With GGA-PBE, we obtain for the Ir-Ag compound IrAg (Cmmm) a V/N of 16.0 Å³ per atom.